Computed values

Q: What does r²SCAN give for orthorhombic PdHf₄ [Fmmm, #69] (with the lattice vectors of Ta₄Pd)?
A: The average DOS within approximately ±0.2 eV of the Fermi level is 1.132 states/eV per atom.

Task: estimate the WC result for orthorhombic CuCo₂Ca₂ [Immm, #71].
Answer: average DOS within approximately ±0.2 eV of the Fermi level 0.902 states/eV per atom, near-E_F spin polarization -41.78 % and largest atomic spin magnetic moment 1.006 μB

Q: What does LDA (VWN) give for tetragonal CuCoTi [I4mm, #107] (7.5 GPa)?
A: The average DOS within approximately ±0.2 eV of the Fermi level is 0.843 states/eV per atom, the average Fermi velocity is 1.942 10⁵ m/s and the largest atomic spin magnetic moment is 0.000 μB.

Q: What does PBEsol give for cubic Ni₇Ta [Fm3̄m, #225] (+3% [110] uniaxial strain, lateral dimensions fixed)?
A: The average DOS within approximately ±0.2 eV of the Fermi level is 1.292 states/eV per atom, the strain energy is 10.75 meV per atom and the applied uniaxial stress (σ > 0 for tension) is 9.989 GPa.

Task: estimate the rSCAN result for orthorhombic ordered CaAl₁.₅Ga₂.₅ [Amm2, #38].
Answer: average DOS within approximately ±0.2 eV of the Fermi level 0.217 states/eV per atom

Q: What does r²SCAN give for orthorhombic Cu₂MoB₄ [Immm, #71] (uniaxially strained by +1.5% along [010])?
A: The average DOS within approximately ±0.2 eV of the Fermi level is 0.538 states/eV per atom, the strain energy is 1.418 meV per atom and the applied uniaxial stress (σ > 0 for tension) is 3.587 GPa.

Q: What does PBEsol give for trigonal In₂Au₃PdCa₂ [P3m1, #156] (2 GPa)?
A: The average DOS within approximately ±0.2 eV of the Fermi level is 0.469 states/eV per atom.

Q: What does HSE06 give for tetragonal Al₄Au₃La₂Ge [P4̄m2, #115] (uniaxially strained by -1% along [100])?
A: The average DOS within approximately ±0.2 eV of the Fermi level is 0.306 states/eV per atom, the strain energy is 0.620 meV per atom and the applied uniaxial stress (σ > 0 for tension) is -1.067 GPa.

Q: What does LAK give for hexagonal Hf₃Nb₃GeSi₂ [P6̄2m, #189]?
A: The average DOS within approximately ±0.2 eV of the Fermi level is 0.425 states/eV per atom.

Task: estimate the r2SCAN-L result for Co4Mn3Fe [Im-3m].
Answer: average DOS within approximately ±0.2 eV of the Fermi level 0.631 states/eV per atom, near-E_F spin polarization 83.80 % and largest atomic spin magnetic moment 2.961 μB

Task: estimate the vdW-DF3-opt1 result for mitrofanovite Pt₃Te₄ [R3̄m, #166].
Answer: average DOS within approximately ±0.2 eV of the Fermi level 0.330 states/eV per atom

Q: What does HSE06 give for tetragonal Zn₃Pt [I4/mmm, #139]?
A: The average DOS within approximately ±0.2 eV of the Fermi level is 0.183 states/eV per atom, the average Fermi velocity is 11.68 10⁵ m/s, the Hill shear modulus is 56.69 GPa, the Young's modulus E in the Hill approximation is 149.5 GPa, the c11 is 180.0 GPa and the c12 is 142.2 GPa.

Task: estimate the r²SCAN result for monoclinic NiZr₂HfSi₄ [Pm, #6] (-2.25% biaxial (010) strain at constant perpendicular cell length).
Answer: average DOS within approximately ±0.2 eV of the Fermi level 0.464 states/eV per atom, strain energy 14.95 meV per atom and average in-plane stress (tensile positive) -6.783 GPa

Task: estimate the rSCAN result for hexagonal Sc₃O [P6₃22, #182] (biaxial ε_∥ = +1%, (0001) plane).
Answer: average DOS within approximately ±0.2 eV of the Fermi level 1.262 states/eV per atom

Q: What does PBEsol give for tetragonal Pt₅La₂Si₂ [P4/mmm, #123] (remark: doubtful)?
A: The average DOS within approximately ±0.2 eV of the Fermi level is 0.437 states/eV per atom.

Task: estimate the r2SCAN+rVV10 result for monoclinic Cr₃TiC₂N₂ [C2/m, #12].
Answer: average DOS within approximately ±0.2 eV of the Fermi level 0.397 states/eV per atom

Task: estimate the PBEsol result for monoclinic NiPd₅Ge₄ [Pm, #6] (uniaxially strained by -0.75% along [100]).
Answer: average DOS within approximately ±0.2 eV of the Fermi level 0.205 states/eV per atom, strain energy 0.225 meV per atom and applied uniaxial stress (σ > 0 for tension) -0.504 GPa

Task: estimate the HSE06 result for Co5AlCu [I4mm] (+0.8% biaxial strain in the (001) plane) (remark: doubtful: the cell isn't fully relaxed).
Answer: average DOS within approximately ±0.2 eV of the Fermi level 0.234 states/eV per atom, near-E_F spin polarization 2.60 %, largest atomic spin magnetic moment 2.217 μB, strain energy 0.174 meV per atom and average in-plane stress (tensile positive) -3.138 GPa

Q: What does r²SCAN give for trigonal CoMgK₂H₆ [P3̄m1, #164] (10 GPa)?
A: The average DOS within approximately ±0.2 eV of the Fermi level is 0.288 states/eV per atom.

Q: What does r2SCAN+SOC give for VWB4 [Pmmm] (-2% uniaxial strain along [100])?
A: The average DOS within approximately ±0.2 eV of the Fermi level is 0.429 states/eV per atom, the strain energy is 6.090 meV per atom and the applied uniaxial stress (σ > 0 for tension) is -11.92 GPa.

Task: estimate the LDA result for MnFeNi2 [Pmmm] (remark: not the ground state).
Answer: average DOS within approximately ±0.2 eV of the Fermi level 1.352 states/eV per atom, average Fermi velocity 2.117 10⁵ m/s, near-E_F spin polarization 33.47 % and largest atomic spin magnetic moment 2.283 μB

Q: What does r2SCAN-L give for monoclinic MoCrSrO₆ [Cm, #8]?
A: The average DOS within approximately ±0.2 eV of the Fermi level is 0.395 states/eV per atom, the near-E_F spin polarization is 100 % and the largest atomic spin magnetic moment is 1.371 μB.

Q: What does PBEsol give for hexagonal Au₅Sr [P6/mmm, #191] (remark: doubtful)?
A: The average DOS within approximately ±0.2 eV of the Fermi level is 0.396 states/eV per atom.

Task: estimate the r²SCAN result for hexagonal SnInCa [P6₃/mmc, #194] (0.5 GPa) (remark: doubtful).
Answer: average DOS within approximately ±0.2 eV of the Fermi level 0.311 states/eV per atom